When the splitting of adsorbed Si3H8 into adsorbed SiH3SiH2SiH2 and one hydrogen adatom on Si-terminated Mo3Si(110) with silicon predeposited at an areal density of 8.9 atoms/nm² (1.35 nm² cell) is calculated with rev-vdW-DF2, the TS Si···H distance (bond cleavage) is 2.03 Å, the absolute value of the transition-state imaginary frequency, frozen slab is 88 cm⁻¹, the net atomic Bader charges summed over the adsorbate in the transition state is -0.14 e and the ZPE correction to E_a,fwd is -0.04 eV.

When the reaction Si3H8* → SiH3SiHSiH3* + H* on Si-terminated IrSi(011) (axes b < a < c) precovered with 2.5 CH2CHCH2 per nm² (1.57 nm² cell) is calculated with rev-vdW-DF2 (remark: the layer rearranges into a higher form than its reference, and a lower one may exist), the TS Si···H distance (bond cleavage) is 1.60 Å, the absolute value of the transition-state imaginary frequency, frozen slab is 155 cm⁻¹, the net atomic Bader charges summed over the adsorbate in the transition state is -0.08 e and the ZPE correction to E_a,fwd is -0.08 eV.

When the reaction Si3H8* → SiH3SiHSiH3* + H* on Si-terminated MnP-type RhSi(011) (axes b < a < c) precovered with 4.4 CH2CHCH2 per nm² (1.58 nm² cell) is calculated with rev-vdW-DF2 (remark: the saddle has no imaginary mode on a rigid slab; the barrier may be too low, as DFT didn't follow the whole path), the TS Si···H distance (bond cleavage) is 2.51 Å, the net atomic Bader charges summed over the adsorbate in the transition state is -0.31 e and the ZPE correction to E_a,fwd is -0.08 eV.

When the splitting of adsorbed SiHCl3 into adsorbed SiCl3 and one hydrogen adatom on Si-terminated NbSi2(10-12) with silicon predeposited at an areal density of 13.7 atoms/nm² (1.53 nm² cell) is calculated with rev-vdW-DF2 (remark: the layer has a lower arrangement that the search missed; the surface itself rearranges), the TS Si···H distance (bond cleavage) is 1.66 Å, the absolute value of the transition-state imaginary frequency, frozen slab is 104 cm⁻¹, the net atomic Bader charges summed over the adsorbate in the transition state is -0.43 e and the ZPE correction to E_a,fwd is -0.09 eV.